DFT results

HfBa4P4 (P-43n); r²SCAN+rVV10; elastic shear modulus: 19.0 GPa; tensile modulus: 49.9 GPa; transverse contraction ratio: 0.31; density: 4.79 g/cm³; bulk modulus B: 44.8 GPa; universal anisotropy: 0.11